DFT results

Q: What does DFT (r2SCAN) give for YBiV2O8 [I-4m2]?
A: The atomic volume is 14 A^3/atom.

Q: What does DFT (r2SCAN) give for BaGd2O4 [Pnma] (at 300 K)?
A: The upper cut-off frequency enclosing 50% of the integrated spectral thermal conductivity κ(ω) is 54 cm⁻¹ and the upper cut-off frequency enclosing 90% of the integrated spectral thermal conductivity κ(ω) is 128 cm⁻¹.